formula; case; method; remark; formation energy per metal atom (reference: bulk metal) [eV]; cluster binding energy per atom with respect to atoms in vacuum (> 0 if bound) [eV]
Rh_3 cluster on the bare buckled-dimer Ge(100) surface in its p(2×2) cell; lowest form found, including any reaction with the surface; r2SCAN+rVV10; "this method missed its lab check; may include a change of the surface itself; an atom lies within the surface; it reacts with the surface, and a lower structure may well be missing"; 0.30; 5.48
2-atom Au cluster on TiN(111) terminated by a complete O layer at the positions of the next N layer; lowest form found, unreacted with the surface; r2SCAN+rVV10; "this method missed its lab check; an idealized termination"; 2.08; 1.74